First-principles data

At the DFT (r2SCAN) level, Ag2Hg4InGaSe8 (Pm) shows a mixing energy relative to AgHg2InSe4 and AgHg2GaSe4 in the Ama2 structure of 2.567 meV per atom.